Compound & Space group & Functional & Result \\
\hline
S4SrTlV & P21/m, no. 11 & hybrid DFT (HSE06) & calculated smallest direct band-gap energy E_g,dir 2.39 eV; calculated electronic band gap E_g with SOC included 2.35 eV; calculated min. direct gap (incl. SOC) 2.38 eV \\
Ca2Ga2Sn & Cmmm & DFT (r2SCAN) & Sn 5p orbital occupancy per atom 3.4; occupied Sn 5p band center relative to the Fermi level -2.08 eV \\
C12H19O4P & P21, no. 4 & r²SCAN+rVV10 & hole eff. mass (b direction) 13 mₑ \\
C13H8Cl4N2 & P-1, no. 2 & r²SCAN+rVV10 & C 2p orbital occupancy per atom 2.6; band center ε_2p − E_VBM of occupied C states -5.32 eV; H 1s orbital occupancy per atom 0.7; band center ε_1s − E_VBM of occupied H states -6.46 eV; N 2p orbital occupancy per atom 3.5; band center ε_2p − E_VBM of occupied N states -4.88 eV \\